At the r2SCAN+rVV10 level, CaPb2TeO6 in R-3 shows a V/N of 14 Å^3/atom.

At the r2SCAN+rVV10 level, CsNaTe in #129 shows a V/N of 40 Å^3/atom.

According to r2SCAN meta-GGA, Al4Tb in #74 has a V/N of 19 Å^3/atom.

According to r2SCAN+rVV10, Cs2(HF2)Br in P4/mmm has a V/N of 25 Å^3/atom.